Computed values

HSE06 run on BaSrAl4O4Se4 [C222] finished: formation energy per atom = -2.1 eV atom⁻¹
GGA-PBEsol run on trigonal Tl2LiMnH6 [P-3m1], pressurized to 2 GPa finished: DOS within ~0.2 eV of E_F = 0.296 states/eV per atom, spin polarization around the Fermi energy = -98.38 %, largest on-site spin moment = 1.992 Bohr magnetons, MAE per atom (> 0 for easy axis) = -0.011 meV per atom, E_MCA/V (easy axis positive) = -0.167 MJ/m³, m_L (most magnetic element) = -0.004 Bohr magnetons
GGA-PBEsol run on cubic TiVO3 [Pm-3m] (remark: not the ground state) finished: magnetic moment = 0.3 μB per atom
SevenNet-0 (machine-learned potential) run on CeCo2Al3 [P6/mmm] finished: formation energy per atom = -0.5 eV atom⁻¹